crystal; space group; case; method; electron affinity [eV]
tetragonal CaSr2BN3(110); P4/mmm, No. 123; 13.0 Å film; hybrid DFT (HSE06); 1.31
trigonal ordered Mg0.25Zn0.75S0.25Se0.75(11-20); P3m1, No. 156; 7.9 Å film; HSEsol; 3.36
SnGeBi4Te8; -; sheet; N12-SX; 3.96
CdHg3Se2Te2; R3m; (11-20) surface, 6.7 Å film; HSE12; 3.95